DFT results

Compound	System	Method	Remark	⟨E⟩ over all O sites minus E of the most stable configuration found, charge state +1 [eV]	Site-to-site energy standard deviation over all O sites, charge +1 [eV]
interstitial hydrogen in amorphous indium gallium zinc oxide (In:Ga:Zn = 3:2:1)	174-atom sample no. 8	DFT-r2SCAN	a learned potential made the glass; not checked against measurements	0.72	0.38
interstitial hydrogen in amorphous indium gallium zinc oxide (In:Ga:Zn = 1:3:2)	168-atom sample no. 1	DFT-r2SCAN	a learned potential made the glass; not checked against measurements	0.91	0.35